Simulation summary

r²SCANh run on Sr5Ta2O10 (P21) finished: net magnetic moment = 0.00 μB/atom
AMSET without the carriers' screening of phonons (r²SCAN's bands fitted to HSE06's, with spin-orbit coupling) run on AgInGeSe4 (I-4) finished: mobility of electrons at 900 K by AMSET = 88 cm²/(V s), peak power factor with electrons at 900 K by AMSET = 5.9 μW/(cm K²), Seebeck coefficient with 10¹⁹ electrons per cm³ at 900 K by AMSET = -217 μV/K, peak figure of merit with electrons at 900 K for an assumed lattice = 0.41, mobility of electrons at 900 K by AMSET along the second-best axis = 94 cm²/(V s), rate at which polar phonons scatter electrons in the pure crystal at 900 K = 95.0 per ps
r2SCAN run on BaCu4As3 (P4/mmm), (102) slab finished: surface energy = 0.53 J/m2
HSE06, with r²SCAN's spin-orbit correction run on SrCu2O2 (I41/amd) finished: theoretical band gap in the photodiode = 3.19 eV
Boltzmann equation in r²SCAN run on Ag2Ga2SeS3 (C2) finished: share of the lattice thermal conductivity that is tunnelling between modes at 300 K by the Boltzmann equation in r2SCAN = 14.94 %, ratio of the best direction's lattice thermal conductivity to the worst's at 300 K by the Boltzmann equation in r2SCAN = 1.19, lattice thermal conductivity in its worst direction at 300 K by the Boltzmann equation in r2SCAN = 0.72 W/(m K), mean width of the phonons, as a share of their frequency, at 300 K by the Boltzmann equation in r2SCAN = 4.00 %, mean lattice thermal conductivity in r2SCAN at 300 K = 0.79 W/(m K)
r²SCAN+rVV10 run on WC-type HfS, (10-12) slab finished: surface energy = 2.01 J/m2
r2SCAN run on ordered In0.5Ga0.5O (Ima2) finished: shear modulus = 36 GPa, Young's modulus = 91 GPa
AMSET without the carriers' screening of phonons (r²SCAN's bands fitted to HSE06's, with spin-orbit coupling) run on AgZn2InS4 (I-4), temperature: 600, bands: hse06, carriers: electrons, doping: 19 finished: mobility of electrons at 600 K by AMSET = 90 cm²/(V s), mobility of electrons at 600 K by AMSET along the second-best axis = 89 cm²/(V s), share of polar phonons in the pure crystal's scattering of electrons at 600 K = 96 %, rate at which polar phonons scatter electrons in the pure crystal at 600 K = 90.1 per ps, mobility with 10¹⁹ electrons per cm³ at 600 K by AMSET = 67 cm²/(V s), conductivity with 10¹⁹ electrons per cm³ at 600 K by AMSET = 107 S/cm